Simulation summary

| crystal | symmetry | case | theory | remark | result |
|---|---|---|---|---|---|
| GaAlIn8P4Sb6 | C2, #5 | - | OFR2 | doubtful: it includes the strain energy of another functional's geometry | E_form -0.20 eV/atom |
| zirconium pentatelluride (ZrTe5) | Cmcm, #63 | Bi substitutional on Zr (Bi_{Zr}), sublattice concentration 1/6 | HSE06+D3(BJ) | doubtful | substitutional energy 4.30 eV |
| Mn-Fe-Co compound MnFe3Co3 | R3m, #160 | (11-20) face, slab thickness = 3.7 Å | DFT (PBEsol) | doubtful | surface energy γ 2.98 J m⁻² |
| Pt-Cu compound Pt3Cu | R-3m, #166 | (11-20) face, slab thickness = 4.1 Å | optPBE-vdW | - | N(E) within ~0.2 eV of EF 2.041 states/eV per atom |
| tantalum niobium tungsten carbide (Ta2NbWC3) | R3m, #160 | (11-20) face, slab thickness = 4.6 Å | r2SCAN meta-GGA | - | surface energy γ 3.17 J m⁻² |
| zinc indium tin phosphide (ZnIn2SnP4) | I-42m, #121 | - | DFT-LDA | - | theoretical maximum bandgap in the neighbourhood of the Fermi energy 0.613 eV; theoretical gap between the highest occupied and lowest unoccupied levels 0.613 eV |
| ReMoS2Te2 | P3m1, #156 | Bi substitutional on Re (Bi_{Re}) (site 1 of 2), sublattice concentration 1/6 | DFT-LDA | - | N(E) within ~0.4 eV of EF 0.421 states/eV per atom |
| Bi2HoO4Cl | P4/mmm, #123 | Hf substitutional on Ho (Hf_{Ho}), sublattice concentration 1/4 | DFT (PBEsol) | doubtful | net spin magnetisation per cell 11.29 μB; maximum local spin moment 3.732 μB |
| Pd2GeSi | P4mm, #99 | Ag substitutional on Pd (Ag_{Pd}) (10-fold site), sublattice concentration 1/16 | HSE06 hybrid DFT | - | N(E) within ~0.4 eV of EF 0.263 states/eV per atom |
| LiYW2O8 | P2/c | neutral O vacancy (site 4 of 4), 48-atom cell, from the pure elements | DFT (PBEsol) | - | defect formation energy 5.12 eV |
| KUF6 | R-3 | (11-20) surface, 11.5 Å film | HISS | - | maximum local spin moment 0.854 μB |
| cadmium indate (CdIn2O4) | I4_1/amd, #141 | Tl substitutional on Cd (Tl_{Cd}), sublattice concentration 1/4 | r2SCAN meta-GGA | - | substitutional energy 1.53 eV |
| 6H-barium ruthenate | - | Se substitutional on O (Se_{O}) (site 2 of 2), sublattice concentration 1/18 | DFT (PBEsol) | - | substitutional energy 4.05 eV |
| Mn4Fe2PtNi3 | P4mm | - | DFT (PBEsol) | - | unit-cell parameter a 2.846 angstrom; cell length c 14.07 angstrom; mass per unit volume 10.23 g/cm^3; avg. NN distance rNN 2.426 angstrom; shortest interatomic contact 2.379 angstrom |
| TaPd | P4/nmm | Pt substituting for Pd, 1 in 16 | DFT (PBEsol) | - | N(E) within ~0.4 eV of EF 0.596 states/eV per atom |
| W3TaS2Se6 | Pm, #6 | As substitutional on Se (As_{Se}) (site 5 of 6), sublattice concentration 1/12 | rVV10 | - | substitutional energy 1.32 eV |